Task: estimate the optB88-vdW//rev-vdW-DF2 result for an adlayer of atomic H on Ru/Si-terminated CsCl-type RuSi(110) (0.97 nm² cell) (remark: not checked against measurements).
Answer: E_form per adsorbate (mean, 14.4 nm⁻², H2(g) reference) -0.10 eV and E_form per adsorbate (mean, 16.5 nm⁻², H2(g) reference) -0.08 eV

Q: What does r²SCAN+rVV10 give for the band of the Hf-N stretch of N bonded to two C and Hf (mixed with the skeletal bend at N bonded to two C and Hf; one mode per cell) at the reacting site after the step O-H* + O-Hf(C5H5)(NMe2)2* → (O)2Hf(C5H5)(NMe2)* + HNMe2 (earlier: HfCp(NMe2)3 binds at O-H and loses NMe2 as HNMe2) on amorphous SiO2 surface carrying 4.1 × 10¹⁴ OH/cm² (computational cell 1.5 nm² in area) (remark: one small patch, and a learned potential made the glass; the product may have lower forms)?
A: The average length of the bonds undergoing the stretching vibration is 2.073 Å and the bond-projected interatomic force constant in Cartesian coordinates is 13.5 eV/Å².

Task: estimate the DFT-r2SCAN result for interstitial molecular O2 in low-density amorphous InGaZnO4 (ρ = 5.53 g/cm³) (EF = EC, O2 gas reference) (remark: a learned potential made the glass; not checked against measurements, and a related check on crystals missed; without dispersion).
Answer: site-to-site spread (1σ) in formation energy next to voids for charge state 0 0.24 eV, site-to-site spread (1σ) in formation energy next to voids for charge state -1 0.31 eV and site-to-site spread (1σ) in formation energy next to voids for charge state -2 0.42 eV

Task: estimate the rev-vdW-DF2 result for MoOCl4 adsorbed on the clean Rh(111) surface (coverage 1.01 per nm², reacted: split into MoOCl2 (on Rh) and 2 × Cl (on Rh), 2 Mo-Cl bonds opened) (remark: the same calculation in r2SCAN+rVV10 missed its lab check; other products may be lower).
Answer: reactive adsorption energy relative to the gas-phase molecule (negative = exothermic) -4.27 eV

Task: estimate the PBEsol on HSE06 geometries result for a H interstitial defect in rutile TiO2 (P42/mnm) (charge 0, spin 1/2, about C1 symmetry, nucleus: Ti with 6 O at 1.90 to 2.01 Å, 3.56 Å from the atom with the most spin) (remark: hardly checked against measurements for such a metal; the orbital term is left out, and may be large).
Answer: ⁴⁷Ti anisotropic hyperfine coupling b (A∥ = a + 2b) -0.48 MHz

Task: estimate the DFT (LDA) result for lanthanum-doped wurtzite GaN (33.3% of cation sites) ((0001) film, -1% biaxial strain, one Ga32La16N48 SQS, single-domain) (remark: not checked against measurements).
Answer: piezoelectric coefficient e33 0.68 C m⁻², piezoelectric coefficient e31 -1.15 C m⁻², piezoelectric coefficient e15 -0.77 C m⁻² and effective thin-film piezoelectric coefficient e31,f -1.45 C m⁻²

Q: What does harmonic transition-state theory on r²SCAN+rVV10//rev-vdW-DF2 give for the reaction CH3CH(CH3)NC(CH3)NC(CH2)CH2* → CH3C(CH3)NC(CH3)NC(CH2)CH2* + H* on Cu(111) (remark: the same calculation in rev-vdW-DF2 missed its lab check on barriers)?
A: The log₁₀ of the forward rate constant kf (s⁻¹) at 200 °C is 0.9, the log₁₀ of the forward rate constant kf (s⁻¹) at 300 °C is 3.1, the log₁₀ of the forward rate constant kf (s⁻¹) at 400 °C is 4.6 and the 300 °C reverse rate constant per site at unit coverages, log10(k/s⁻¹) is 7.3.

Q: What does rev-vdW-DF2 give for substitutional Hf at the W site 3.1 Å below the Si-terminated (112) surface of tetragonal WSi2 (remark: this method missed its lab check on pure metals)?
A: The formation energy of substitutional Hf on the W site (referenced to the elemental solids) is 0.02 eV and the energy of the impurity at this site relative to the same kind of site 5.1 Å deep (negative means more stable here) is -0.26 eV.

Q: What does r²SCAN+rVV10 give for an N atom (in C4H13HfN2; bonded to 2 C and Hf) of the adsorbed product of the step O-Hf(NMe2)3* → O-HfH(NMe2)2* + MeN=CH2 (earlier: Hf(NMe2)4 binds at O-H and loses NMe2 as HNMe2) on hydroxylated monoclinic HfO2(-111), with 2.3 terminal OH and 2.3 bridging OH per nm² (coverage 0.76 per nm²) (remark: the product may have lower forms)?
A: The N–C bond length is 1.45 Å, the N–Hf bond length is 2.05 Å and the Δz above the uppermost heavy atom of the adsorbate-free surface is 2.7 Å.

Task: estimate the DFT-HSE06 result for a Zn interstitial defect in Te-I.
Answer: minimum Zn–Te interatomic distance in charge state +2 2.61 Å and minimum Zn–Te interatomic distance in charge state 0 2.55 Å

Q: What does r²SCAN+rVV10 give for HfCl4 adsorbed on a full inhibitor layer of HCOOH (bound by HCOOH → CHO2* + ½ H2; 7.6 per nm²) on clean Ru(0001) surface (1.57 nm² of surface per supercell)?
A: The minimum interatomic distance between Cl of the adsorbed molecule and Ru of the substrate surface is 2.39 Å, the closest Hf···O contact, Hf of the molecule to O of an inhibitor is 2.24 Å, the precursor Hf height relative to the top of the undisturbed layer (highest heavy atom) is 1.3 Å and the net Bader charge on the adsorbed molecule is 0.03 e.

Task: estimate the r²SCAN+rVV10 result for 6-atom Mo cluster on clean Si(100), p(2×2) asymmetric-dimer reconstruction (lowest-energy 2D structure, lying flat) (remark: an atom lies within the surface; the flat form isn't level).
Answer: shortest Mo-Mo internuclear distance in the cluster 2.25 Å, shortest distance to a surface Si atom 2.44 Å, net atomic charge summed over the cluster, Bader method 1.71 e, Hirshfeld net spin population N↑ − N↓ of the cluster 2.6 Bohr magnetons and cluster–support adhesion energy, E_adh (gas-phase cluster fixed in the adsorbed geometry as reference, positive for binding) 17.30 eV

Q: What does transition-state theory with Eckart tunneling on ωB97M-V//ωB97X-D3(BJ) give for the gas-phase reaction MoOF4 + B(OH)(OSiH3)2 → MoO(OB(OSiH3)2)F3 + HF (second reactant: a molecular model of boron's hydroxyl; surface modeled: silica) (remark: not checked against measurements)?
A: The log10 P_rxn (per collision, T = 100 °C, high-pressure limit) is -9.2, the log10 P_rxn (per collision, T = 200 °C, high-pressure limit) is -8.5, the log10 P_rxn (per collision, T = 300 °C, high-pressure limit) is -8.0 and the log10 P_rxn (per collision, T = 400 °C, high-pressure limit) is -7.6.

Q: What does r²SCAN on r²SCAN+rVV10 geometries give for the reaction Si-C + H2O → Si-OH + H-C of one molecule with one Si-C bond in amorphous Si-O-C network in which 9% of the atoms are C and none are H (model stoichiometry Si42C10O64) (scission of one typical 1.87 Å bond, first shell of attacked Si: 2 O + 2 C, of departing C: 4 Si, Si–C–Si angles involving this bond 101°, 105° and 127°) (remark: the same calculation in r2SCAN+rVV10 missed its lab check on reaction energies; the glass is a bond-switching model)?
A: The ΔEr with respect to the isolated gas molecule and the empty glass host (exothermic if < 0) is 1.53 eV.

Q: What does ωB97X-D3(BJ) give for gaseous HfF4(CO)⁺ (doublet, in loosely held pieces, cation of: carbonyltetrafluorohafnium) (remark: DFT may falsely share the charge between the ion's pieces)?
A: The shortest Hf–F interatomic distance is 1.865 Å and the Hf–C distance is 3.622 Å.

Task: estimate the DFT-r2SCAN result for wurtzite-type Al0.75Sc0.25N containing Si at 6.25% of cation sites and charge-balancing cation vacancies at 2.08% of cation sites ((0001) thin film under -3% biaxial strain, one quasirandom Al32Sc12Si3N48 supercell) (remark: the same calculation in r2SCAN+rVV10 missed its lab check).
Answer: kt² 5.5 %

Q: What does r²SCAN+rVV10 give for the P21/c monoclinic phase of HfO2 with Y dopants at 12.5% of cation sites and charge-neutralizing O vacancies at 3.12% of sites (fully relaxed, single Hf28Y4O62 SQS)?
A: The mean strain-clamped static permittivity, electronic plus ionic is 17.1, the lowest principal clamped static permittivity ε^S is 14.8, the median principal value of the static relative permittivity tensor, constant strain is 17.5 and the highest principal component of the static clamped-strain permittivity is 18.9.

Q: What does ωB97X-D3(BJ) give for Fe(CO)4 + H2 → FeH2(CO)4 (gas phase, oxidative addition)?
A: The singlet TS entropy with respect to the isolated reactants (step 2 of 2, 298 K, 1 bar) is -147.7 J/(mol K) and the vibrational zero-point term in H(TS) − H(separated reactants) for elementary step 2 of 2 along the singlet route is 16.9 kJ/mol.

Q: What does ωB97M-V without VV10//ωB97X-D3(BJ) give for gaseous MoOF2 (name: difluorooxomolybdenum)?
A: The dipole moment is 0.17 D.

Q: What does r²SCAN+rVV10 give for AlMe2Cl adsorbed on fluorinated monoclinic ZrO2(-111), with 18.0 F per nm² (associative (non-dissociative) adsorption at 0.75 nm⁻²) (remark: the surface is metastable, as it has a lower form; at best metastable, as a reacted form is lower in r2SCAN+rVV10; a bond of the surface opens)?
A: The d_min(Cl_ads-Zr_surf) is 2.69 Å, the d_min(Al_ads-F_surf) is 1.85 Å and the maximum adsorption-induced Al–Cl bond length change is 0.191 Å.

Q: What does rev-vdW-DF2 give for SiN* + * → N* + Si* on Al/Ir-terminated IrAl(110), with * a surface site?
A: The length of the breaking N-Si bond in the transition state is 2.69 Å, the magnitude of the imaginary vibrational wavenumber at the saddle point, slab kept rigid is 49 1/cm, the net atomic Bader charges summed over the adsorbate in the transition state is -0.94 e and the ZPE(TS) − ZPE(reactant state) is -0.03 eV.

Task: estimate the HSE06 + transition-state theory with a kT/h prefactor result for silicon dangling bond with two Si neighbors and one O neighbor, near the interface between Si(001) and HfSiO4 (0.6 Å into the Si from interface 2, the lower (001) face of Si against HfSiO4, total charge 0, reaction: Si• + HF → Si-F + H) (remark: one path at one site in one model; the released atom ends up bonded, not free; an end point may not be fully relaxed; more than one step, with one saddle converged; not checked against measurements).
Answer: log10(k_rev/s⁻¹) with zero-point energy correction at 125 °C -10.1 and log10(k_rev/s⁻¹) with zero-point energy correction at 400 °C -0.5

Q: What does harmonic transition-state theory on RPBE//rev-vdW-DF2 give for the reaction AlH3Cl* + WCl4* → WHCl4* + AlH2Cl* on W(110) (remark: only an estimate, as no saddle converged)?
A: The log10 of the forward reaction rate per site in s⁻¹ at unit coverages and 200 °C is 4.9, the log10 of the forward reaction rate per site in s⁻¹ at unit coverages and 300 °C is 6.3, the log10 of the forward reaction rate per site in s⁻¹ at unit coverages and 400 °C is 7.3 and the 300 °C reverse rate constant per site at unit coverages, log10(k/s⁻¹) is 4.5.

Task: estimate the r²SCAN+rVV10 result for rocksalt-structured AlN with substitutional Y at a cation fraction of 8.33% (fully relaxed, single Al44Y4N48 SQS).
Answer: V/N_cation 17.64 Å³

Task: estimate the DFT-HSE06 result for interstitial F in rutile SnO2 (P42/mnm).
Answer: minimum F–O interatomic distance in charge state -1 2.31 Å

Task: estimate the transition-state theory on rev-vdW-DF2//r²SCAN+rVV10 result for the reaction [C4H11N]* + MoCl5 → [C4H11N]·MoCl5 at a full inhibitor layer of butylamine (bound by BuNH2 → C4H11N*; 1.7 per nm²) on amorphous Si3N4 with surface densities of 4.3 NH2 and 4.3 NH per nm² (cell footprint 1.16 nm², gas pressure set to 10 Pa) (remark: not checked against measurements; an unconfirmed saddle; its edge-sharing tetrahedra may be unusually reactive; one patch of a glass that a learned potential made; the slab has a lower form; with estimated vibrations).
Answer: log10 of the net rate per site in s⁻¹ at 250 °C, ignoring competing reactions 1.5, log10 of the net rate per site in s⁻¹ at 400 °C, ignoring competing reactions 3.4 and log10 of the net rate per site in s⁻¹ at 550 °C, ignoring competing reactions 2.6

Task: estimate the ωB97M-V//ωB97X-D3(BJ) result for the protonolysis reaction NbCl5 + CH3CH(CH3)OH → Nb(CH3CH(CH3)O)Cl4 + HCl in the gas phase (remark: this method missed its lab check on transition metals' reaction enthalpies).
Answer: ΔrH(298 K) -48.9 kJ/mol, free enthalpy of reaction ΔrG at 100 °C and 1 bar -42.8 kJ/mol, free enthalpy of reaction ΔrG at 200 °C and 1 bar -40.4 kJ/mol, free enthalpy of reaction ΔrG at 300 °C and 1 bar -37.9 kJ/mol and free enthalpy of reaction ΔrG at 400 °C and 1 bar -35.4 kJ/mol

Task: estimate the HSE06 on r²SCAN geometries result for a Zn atom (bonded to 4 O; 2.72 Å from the defect) at an O vacancy holding two H (charge 0; as two H on metals; the missing O was bonded to 3 In; nearest metals In at 2.1 Å, In at 2.1 Å, In at 2.1 Å, Ga at 3.2 Å and Zn at 3.7 Å) in In-Ga-Zn oxide (amorphous, 1:2:1 metal atomic ratio) (remark: such values missed their lab check; a learned potential made the glass).
Answer: C_Q(⁶⁷Zn) -25.2 MHz

Q: What does DFT (LDA) give for cobalt-doped ZrO2, antipolar orthorhombic phase (Pbca), 9.38% of cation sites doped, 4.69% of oxygen sites vacant as compensation (fully relaxed, single Zr29Co3O61 SQS) (remark: not checked against measurements; a structure wasn't relaxed in its final electronic state)?
A: The shortest edge length of the pseudo-cubic unit cell is 4.991 Å, the length of the middle pseudocubic axis is 5.048 Å and the largest of the three pseudocubic cell lengths is 5.154 Å.

Q: What does transition-state theory on RPBE with r²SCAN+rVV10's prefactor give for one Si atom adsorbed on the (111) face of TiN terminated by NH in place of every atom of the next N plane (remark: the same calculation in r2SCAN+rVV10 missed its lab check on barriers; an idealized termination)?
A: The surface-diffusion hop rate per path, lowest-barrier direction, 25 °C is 2.2 s⁻¹, the surface-diffusion hop rate per path, lowest-barrier direction, 100 °C is 740 s⁻¹, the surface-diffusion hop rate per path, lowest-barrier direction, 250 °C is 560000 s⁻¹ and the surface-diffusion hop rate per path, lowest-barrier direction, 400 °C is 2.2e+07 s⁻¹.

Task: estimate the PBEsol (partly with r²SCAN force constants) + T-matrix result for a substitutional Pd atom in diamond-cubic Ge (Fd-3m) (charge-neutral) (remark: not checked against measurements; the change in the bonds probably reaches beyond the atoms calculated; rough, as its electronic state depends on the k-points; the host's gap nearly or wholly closes in this functional; rough, as an atom is too loosely held to be harmonic; the force constants are rough).
Answer: resonance frequency for phonon scattering 0.57 THz

Task: estimate the HSE06 on r²SCAN+rVV10 geometries result for t-HfO2 (space group P42/nmc) with 12.5% V on the cation sublattice and 3.12% compensating cation vacancies per cation site (fully relaxed, single Hf27V4O64 SQS) (remark: not checked against measurements; the tetragonal cell is distorted, and is tetragonal only on average).
Answer: highest occupied energy level vs. that of the polar Pca2_1 polymorph, aligned on the anions 0.10 eV and CBO with respect to the polar Pca21 phase, aligned at the anions 0.09 eV